Compound; System; Functional; Remark; Result
a-ZnSnO₃; reaction Sn-O + H2O → Sn-OH + H-O of one molecule with one Sn-O bond, at one 2.03 Å bond picked as typical, with the attacked Sn bonded to 6 O, and the leaving O to 1 Zn and 2 Sn at angles of 106° and 128° to the bond; PBE0-D3(BJ) on r²SCAN+rVV10 geometries; "a learned potential made the glass; the molecule falls apart with no barrier; the attacked bond doesn't fully break"; calculated Γ-point electronic gap of the cell in the reaction's final state 3.06 eV
amorphous Hf2Si2O5N2; reaction Si-O + H2 → Si-H + H-O of one molecule with one Si-O bond, at one 1.63 Å bond picked as typical, with the attacked Si bonded to 1 O and 3 N, and the leaving O to 2 Si at an angle of 132° to the bond; PBE0-D3(BJ) on r²SCAN+rVV10 geometries; a learned potential made the glass; "calculated zone-center band gap of the bare supercell before adding the molecule 4.85 eV; calculated band gap E_g of the simulation cell (Γ point, pre-reactive complex) 4.89 eV"
a-InGaZnO₄; reaction In-O + HF → In-F + H-O of one molecule with one In-O bond, at one 2.2 Å bond picked for a low transition state, with the attacked In bonded to 5 O, and the leaving O to 2 Zn and 2 In at angles of 103°, 104° and 105° to the bond; PBE0-D3(BJ) on r²SCAN+rVV10 geometries; a learned potential made the glass; calculated zone-center band gap of the bare supercell before adding the molecule 3.24 eV
a-GeSe; reaction Ge-Se + H2O → Ge-OH + H-Se of one molecule with one Ge-Se bond, at one 2.47 Å bond picked as typical, with the attacked Ge bonded to 2 Se and 2 Ge, and the leaving Se to 3 Ge at angles of 111° and 116° to the bond; PBE0-D3(BJ) on r²SCAN+rVV10 geometries; a learned potential made the glass; "calculated zone-center band gap of the bare supercell before adding the molecule 1.99 eV; calculated band gap E_g of the simulation cell (Γ point, pre-reactive complex) 1.96 eV; calculated HOMO–LUMO gap of the transition-state cell at Γ 2.03 eV; calculated Γ-point electronic gap of the cell in the reaction's final state 2.03 eV"